First-principles data

| crystal | case | functional | remark | result |
|---|---|---|---|---|
| amorphous phase of InGaZnO$_4$ (270 K/ps quench) | In atom (bonded to 6 O at 2.10 to 2.30 Å), undefected host, quenched structure no. 1 | r2SCAN meta-GGA | such values missed their lab check, which had only other elements; a learned potential made the glass | nuclear quadrupole interaction constant C_Q(¹¹⁵In) 193 MHz; asymmetry η$_Q$ of the quadrupole coupling tensor 0.69 |
| amorphous In-Ga oxide (In:Ga = 1:1) | In atom (bonded to 5 O; to 6 O without the defect; 2.76 Å from the defect) at an O vacancy holding one H (charge +1; as H on metal; the missing O was bonded to 2 In and 1 Ga; nearest metals Ga at 1.7 Å, In at 2.1 Å, In at 2.8 Å, Ga at 3.1 Å and Ga at 3.2 Å) | HSE06 on r2SCAN geometries | such values missed their lab check, which had only other elements; a learned potential made the glass | nuclear quadrupole interaction constant C_Q(¹¹⁵In) 340 MHz |
| a-In–Ga–Zn–O with cation ratio In:Ga:Zn = 10:1:1 | In atom (bonded to 6 O; 3.62 Å from the defect) at interstitial H (charge -1; as H on metal; nearest metals In at 1.8 Å, In at 2.0 Å, Ga at 3.2 Å, In at 3.3 Å and Zn at 3.5 Å) | r2SCAN meta-GGA | such values missed their lab check, which had only other elements; a learned potential made the glass; usually not the lowest form at this charge | nuclear quadrupole interaction constant C_Q(¹¹⁵In) 194 MHz; asymmetry η$_Q$ of the quadrupole coupling tensor 0.42 |
| a-In–Ga–Zn–O with cation ratio In:Ga:Zn = 2:1:1 | In atom (bonded to 6 O at 2.09 to 2.29 Å), undefected host, quenched structure no. 3 | HSE06 on r2SCAN geometries | such values missed their lab check, which had only other elements; a learned potential made the glass | nuclear quadrupole interaction constant C_Q(¹¹⁵In) -100 MHz |
| a-In–Ga–Zn–O with cation ratio In:Ga:Zn = 2:3:1 | In atom (bonded to 5 O and 1 H; to 6 O without the defect; 1.93 Å from the defect) at an O vacancy holding one H (charge -1; as H on metal; the missing O was bonded to 1 In and 2 Ga; nearest metals Ga at 2.0 Å, In at 2.1 Å, Ga at 2.2 Å, Ga at 2.6 Å and Ga at 3.4 Å) | r2SCAN meta-GGA | such values missed their lab check, which had only other elements; a learned potential made the glass; it may ionize in a larger cell; metals trap two of the electrons, and in HSE06 such forms are almost never as stable as charge +1 | nuclear quadrupole interaction constant C_Q(¹¹⁵In) 173 MHz; asymmetry η$_Q$ of the quadrupole coupling tensor 0.77 |
| amorphous In-Ga-Zn oxide (In:Ga:Zn = 4:2:3) | In atom (bonded to 5 O at 2.07 to 2.23 Å), defect-free, quenched sample 1 | r2SCAN meta-GGA | such values missed their lab check, which had only other elements; a learned potential made the glass | nuclear quadrupole interaction constant C_Q(¹¹⁵In) 191 MHz; asymmetry η$_Q$ of the quadrupole coupling tensor 0.28 |
| a-InGaO (In:Ga = 3:1) | In atom (bonded to 5 O at 2.07 to 2.24 Å), undefected host, quenched structure no. 2 | HSE06 on r2SCAN geometries | such values missed their lab check, which had only other elements; a learned potential made the glass | nuclear quadrupole interaction constant C_Q(¹¹⁵In) 222 MHz |
| amorphous In2O3 | In atom (bonded to 6 O at 2.19 to 2.26 Å), defect-free, quenched sample 3 | r2SCAN meta-GGA | such values missed their lab check, which had only other elements; a learned potential made the glass | nuclear quadrupole interaction constant C_Q(¹¹⁵In) -86 MHz; asymmetry η$_Q$ of the quadrupole coupling tensor 0.63 |
| a-In–Ga–Zn–O with cation ratio In:Ga:Zn = 2:2:1 | In atom (bonded to 6 O at 2.07 to 2.31 Å), undefected host, quenched structure no. 5 | LAK on r2SCAN geometries | such values missed their lab check, which had only other elements; a learned potential made the glass | nuclear quadrupole interaction constant C_Q(¹¹⁵In) -198 MHz |
| a-In–Ga–Zn–O with cation ratio In:Ga:Zn = 3:1:2 | In atom (bonded to 6 O at 2.07 to 2.36 Å), undefected host, quenched structure no. 4 | r2SCAN with semicore states | such values missed their lab check, which had only other elements; a learned potential made the glass | nuclear quadrupole interaction constant C_Q(¹¹⁵In) -229 MHz |
| amorphous In-Ga-Zn oxide (In:Ga:Zn = 1:2:1) | In atom (bonded to 5 O at 2.03 to 2.26 Å), defect-free, quenched sample 4 | r2SCAN with semicore states | such values missed their lab check, which had only other elements; a learned potential made the glass; the sign means little, as η is near 1 | nuclear quadrupole interaction constant C_Q(¹¹⁵In) 196 MHz |